Calculated properties

formula  case  theory  remark  bond dissociation energy at 0 K [eV]
gas-phase dissociation SbH(NEtMe)2 → Sb(NEtMe)2 + H  -  r2SCAN-D4//ωB97X-D3(BJ)  not checked against measurements  2.59
the gas-phase dissociation Cr(CO)4(N2) → Cr(CO)3(N2) + CO  -  ωB97M-V//ωB97X-D3(BJ)  not checked against measurements  1.49
the gas-phase dissociation PtMe3(NH2) → PtMe3 + NH2  -  r2SCAN-D4//ωB97X-D3(BJ)  not checked against measurements  2.46
unimolecular gas-phase decomposition of MoF<sub>5</sub>(NiPr<sub>2</sub>) to MoF<sub>5</sub> + NiPr<sub>2</sub>  -  r2SCAN-D4//ωB97X-D3(BJ)  not checked against measurements  2.18
loss of CF3 from Mn(CF3)(CO)4 to give Mn(CO)4 in the gas phase  -  ωB97M-V//ωB97X-D3(BJ)  not checked against measurements; a ground state's spin is unsure  3.00
the gas-phase dissociation TeMe(NiPr2) → Te(NiPr2) + CH3  -  ωB97M-V//ωB97X-D3(BJ)  not checked against measurements  2.05
gas-phase dissociation Y(NH2)(NEtMe)2 → Y(NEtMe)2 + NH2  -  ωB97M-V//ωB97X-D3(BJ)  not checked against measurements  4.26
gas-phase homolytic dissociation of SbCl<sub>3</sub>(py) into SbCl<sub>2</sub>(py) and an Cl atom  py: pyridine  r2SCAN-D4//ωB97X-D3(BJ)  not checked against measurements  3.49
gas-phase dissociation RhCp(CO)(thf) → RhCp(CO) + THF  thf: tetrahydrofuran  B2GP-PLYP-D3(BJ)//ωB97X-D3(BJ)  not checked against measurements; a ground state's spin is unsure  1.10
unimolecular gas-phase decomposition of La(NCO)<sub>3</sub> to La(NCO)<sub>2</sub> + NCO  -  ωB97M-V//ωB97X-D3(BJ)  not checked against measurements  5.28
gas-phase dissociation Co(vtms)(CO)(NO) → Co(vtms)(CO) + NO  vtms: vinyltrimethylsilane  r2SCAN-D4//ωB97X-D3(BJ)  not checked against measurements  2.47
the gas-phase dissociation SbCl3(PMe3) → SbCl3 + PMe3  -  PBE0-D3(BJ)//ωB97X-D3(BJ)  not checked against measurements  0.82